Simulation summary

According to SOGGA11, TaVMo2S6Se2 [Pm] (remark: doubtful: it includes the strain energy of another functional's geometry) has a ΔE_mix vs. R3m TaMoS3Se and R3m VMoS3Se of -6.525 meV per atom.